At the optB88-vdW on rev-vdW-DF2 geometries level, an ordered monolayer of the alcohol C10H5F17O (R-OH → RO* + ½ H2, R = 1H,1H,2H,2H-perfluorodecyl) on bare (0001)-oriented ruthenium surface (remark: this kind of calculation missed its lab check) shows a packing density with the lowest energy per molecule (out of 2.27, 2.65 and 3.17) of 2.65 molecules/nm².

At the DD-r2SCAN level, As on Si's site next to S on Si's site in diamond cubic Si (Fd-3m) (in its lowest form at each charge) shows a lowest principal value of the elastic dipole (positive if it expands the crystal) (charge 0) of -2.6 eV, a middle principal value of the elastic dipole (positive if it expands the crystal) (charge 0) of -2.6 eV and a highest principal value of the elastic dipole (positive if it expands the crystal) (charge 0) of 9.4 eV.

According to B2GP-PLYP-D3(BJ)//ωB97X-D3(BJ), Cl⁻ loss from gaseous MoCl₅(thf) upon electron attachment to leave MoCl₄(thf) (thf: tetrahydrofuran) (remark: not checked against measurements) has a thermochemical threshold energy at 0 K of -1.52 eV.

At the DFT (PBEsol) level, Ca,W co-doped antipolar orthorhombic Pbca Hf₀.₅Zr₀.₅O₂ with 3.12% Ca and 3.12% W on the cation sites (zero pressure, one Hf₁₅Zr₁₅CaWO₆₄ SQS) (remark: not checked against measurements) shows a shortest edge of the pseudocubic cell of 5.010 Å, a middle edge of the pseudocubic cell of 5.065 Å and a longest edge of the pseudocubic cell of 5.232 Å.

At the r2SCAN meta-GGA level, a Ga atom (bonded to 4 O; 3.35 Å from the defect) at an O vacancy (charge +2; the missing O was bonded to 2 Ga and 1 Zn; nearest metals Ga at 1.8 Å, Zn at 2.5 Å, Ga at 2.6 Å, Ga at 2.7 Å and Ga at 3.4 Å) in amorphous ternary oxide containing gallium and zinc in a mole ratio of 1 to 1 (remark: such values missed their lab check; a learned potential made the glass; includes a lasting rearrangement of the glass; the sign means little, as η is near 1) shows a quadrupole coupling C_Q of ⁷¹Ga of -18.4 MHz and a field-gradient asymmetry η of 0.96.

According to RPBE-D3//r2SCAN+rVV10, Ta(NtBu)(NEt2)3 adsorbed on a free monolayer of h-BN (molecular adsorption, coverage 0.74 nm⁻²) (remark: not checked against measurements) has an adsorption energy (negative if bound) of -0.95 eV.

According to r2SCAN meta-GGA, a phosphorus atom occupying a germanium lattice site (P_Ge) in quartz-type germanium dioxide (N↑ − N↓ equivalent to 1 μB at q = 0 and 0 μB at q = -1) (remark: one charge is never the lowest (negative U); such values missed their lab check) has a relaxation energy (charge 0, from the geometry of charge -1) of 1.16 eV, a Huang Rhys factor (charge 0, from the geometry of charge -1) of 41, an effective phonon energy (charge 0, along the 0/-1 configuration coordinate) of 23 meV, a relaxation energy (charge -1, from the geometry of charge 0) of 1.11 eV, a Huang Rhys factor (charge -1, from the geometry of charge 0) of 37 and an effective phonon energy (charge -1, along the 0/-1 configuration coordinate) of 24 meV.

At the HSE06 on r2SCAN geometries level, an O atom (bonded to 3 In and 1 Zn; 2.99 Å from the defect) at an O vacancy holding two H (charge 0; as two H on metals; the missing O was bonded to 3 In and 1 Zn; nearest metals Zn at 1.9 Å, In at 2.1 Å, In at 2.2 Å, In at 2.8 Å and In at 3.0 Å) in amorphous In-Zn oxide (In:Zn = 1:1) (remark: such values missed their lab check; a learned potential made the glass) shows a quadrupole coupling C_Q of ¹⁷O of -1.64 MHz.

At the HSE06 hybrid DFT level, an O vacancy near the interface of SiO2 on relaxed Si0.25Ge0.75(001) (1.6 Å into the amorphous SiO2 from interface 2, at a site bonded to 2 Si) (remark: one site in one model; one charge is only metastable; this method missed its lab check) shows a mass-weighted displacement ΔQ between the charge states (+2/+1) of 4.0 amu^½ Å.

At the ωB97M-V//ωB97X-D3(BJ) level, the gas-phase dissociation LaH(OEt)2 → LaH(OEt) + OEt (remark: not checked against measurements; a structure keeps a stray imaginary mode) shows a bond dissociation energy at 0 K of 4.81 eV.

At the ωB97X-D3(BJ) level, the encounter complex in the gas-phase protolytic reaction of TiF₄ with CH₃SH yielding Ti(CH₃S)F₃ and HF (singlet spin state) shows a Ti-F distance (bond that the reaction breaks) of 1.77 Å, a Ti-F Mayer bond order (bond that the reaction breaks) of 0.92, a H-S distance (bond that the reaction breaks) of 1.34 Å, a H-S Mayer bond order (bond that the reaction breaks) of 0.96, a Ti-S distance (bond that the reaction forms) of 2.74 Å and a Ti-S Mayer bond order (bond that the reaction forms) of 0.39.

According to DD-PBE0 on HSE06 geometries, the gallium-carbon pair (Ga_As–C_As) in ZB gallium arsenide (charge 0, spin 1/2, about Cs symmetry, nucleus: Ga with 3 Ga at 2.38 to 2.52 Å, part of the defect and with the most spin) (remark: probably depends on the cell's size) has a net spin on the atom (in its Voronoi cell) of 0.213 electrons.

At the HSE06 on r2SCAN+rVV10 geometries level, hexagonal AlN (layered, sheets fixed flat) with an average Y cation-site occupancy of 16.7% and the dopants limited to every second layer perpendicular to c (σ = 0, Al₄₀Y₈N₄₈ supercell) (remark: this method missed its lab check) shows a calculated band gap (counting any defect levels) of 3.2 eV.

At the binary-encounter-Bethe (BEB) theory on G0W0 levels//ωB97X-D3(BJ) level, gaseous C2H5Br (name: bromoethane) (remark: not checked against measurements) shows a total electron-impact ionization cross section at 100 eV of 9.81 Å², a total electron-impact ionization cross section at 200 eV of 7.52 Å², a total electron-impact ionization cross section at 500 eV of 4.29 Å² and a total electron-impact ionization cross section at 1000 eV of 2.57 Å².

According to r2SCAN+rVV10 on rescaled r2SCAN geometries, Br at a vacancy trap on the N sublattice of hexagonal TaN (tantalum nitride) (P6̄m2, #187) (Br coordination: 6 Ta + 8 N) (remark: not checked against measurements; the small cell strains the interstitial, raising its energy) has a binding energy of interstitial Br to the vacancy (positive if they attract, without zero-point energy) of 8.68 eV and a binding energy of interstitial Br to the vacancy (positive if they attract, with zero-point energy from r2SCAN) of 8.68 eV.

At the r2SCAN+rVV10 level, an Y monomer on bare GaN(101̄0) (remark: this method missed its lab check on metal adatoms; one such structure, met by chance) shows an adsorption energy from the free atom, once it has entered or rearranged the surface of -6.552 eV.